Simulation summary

rev-vdW-DF2 run on As1 B2 N1 (space group #187), at the lattice parameters of B2NP finished: average nearest-neighbor distance = 1.688 Å, average of the 3 shortest interatomic distances from the As site = 1.688 Å
PBEsol run on Cd1 Mn1 Se2 (space group #12), ε_biax = +1% in the (010) plane, all other strains zero finished: average nearest-neighbor distance = 2.723 Å, minimum distance from Se to its nearest neighbors = 2.684 Å, longest Se–X distance (X = first-shell neighbor) = 2.856 Å